At the r2SCAN+rVV10, averaged at 300 K level, KCuMnSe$_2$ (I$\bar{4}$m2) shows a mean hole mass of 1.06 mₑ.
According to r2SCAN, averaged at 300 K, Sr$_2$Mn$_2$CuAs$_3$ (P6$_3$/mmc) has a mean hole mass of 0.34 mₑ.
At the r2SCAN+rVV10, averaged at 300 K level, SrMn$_2$Sb$_2$ (P$\bar{3}$m1) shows a mean hole mass of 0.42 mₑ.
According to r2SCAN, averaged at 300 K, massicot (lead(II) oxide) has a mean hole mass of 3.08 mₑ.
According to r2SCAN, averaged at 300 K, La$_2$Cd$_3$Sn$_3$O$_{12}$ (P1) has a mean hole mass of 1.74 mₑ.
At the r2SCAN+rVV10, averaged at 300 K level, beta-bismuth monoiodide (C2/m) shows a mean hole mass of 0.50 mₑ.
At the r2SCAN+rVV10, averaged at 300 K level, Tl$_2$ZnSe$_2$ (P$\bar{4}$m2) shows a mean hole mass of 0.36 mₑ.
At the r2SCAN, averaged at 300 K level, Pb2GaNbO6 (R3) shows a mean hole mass of 0.66 mₑ.